Computed values

hydroxylated α-cristobalite SiO$_{2}$(101) (single silanols, 4.9 OH/nm²), reaction O-H* + SiMe(OMe)3 + H2O → O-SiMe(OMe)2* + MeOH + H2O (first ligand exchange), 1.63 nm² cell by HSE06-D3(BJ)//r2SCAN+rVV10 with a ωB97M-V cluster correction (remark: not checked against measurements) -> coadsorption energy of both molecules in the pre-reaction state, negative when bound -1.83 eV, ΔE from infinitely separated reactants to infinitely separated products -0.64 eV, energy of the adsorbed products relative to the separated reactants, prior to desorption -1.79 eV, desorption energy of both products into the gas phase 1.15 eV
SH,H-co-terminated Ge(100)-(2×1), one SH and one H per dimer, with same-side placement of every SH in the row, etch step (*Ge)2(*GeH)Ge(SH) + HF(g) + H2O(g) → (*Ge)2GeF(SH) + *GeH2 + H2O(g) (HF breaking the Ge-Ge dimer bond, with H2O as the proton's relay), at a site where one Ge atom starts bonded to S at 2.26, Ge at 2.45, Ge at 2.46, Ge at 2.50 Å, 1.28 nm² cell by RPBE//r2SCAN+rVV10 (remark: not checked against measurements) -> total binding energy of the two co-adsorbed molecules before reaction (negative if bound) -0.39 eV, ΔE$_{r}$ from isolated reactants to desorbed products 0.21 eV, ΔE$_{rxn}$ (separated reactants → adsorbed products, before desorption) 0.28 eV, E$_{des}$ of the gaseous product -0.07 eV